Simulation summary

1. C₇H₆Cl₄N₂O₂ [Cc]: r²SCAN+rVV10 B0 14 GPa
2. strontium pyrotantalate (Sr₂Ta₂O₇) [Fd-3m]: r2SCAN meta-GGA B0 168 GPa
3. Sc₄AsTe₂Se [P2/m]: r2SCAN meta-GGA B0 76 GPa
4. intermetallic YIr₂Al₉ [I4₁/amd]: r2SCAN meta-GGA B0 127 GPa
5. intermetallic SrIr₂GaSn [P4/nmm]: r2SCAN meta-GGA B0 119 GPa
6. AlCr₂VS₆ (aluminum chromium vanadium sulfide) [R3]: r2SCAN meta-GGA B0 104 GPa
7. intermetallic BaAg₆Ga₂ [P4/mmm]: r2SCAN meta-GGA B0 67 GPa
8. DyPd2Sn [Fm-3m]: r2SCAN meta-GGA B0 121 GPa
9. intermetallic TmAu₂ [I4/mmm]: r2SCAN meta-GGA B0 118 GPa
10. YMnGe (yttrium manganese germanide) [Pnma]: r2SCAN meta-GGA B0 82 GPa
11. intermetallic Ta₂PtAl [Immm]: r2SCAN meta-GGA B0 204 GPa
12. CaPt(PO4)2 [P-3]: r2SCAN meta-GGA B0 74 GPa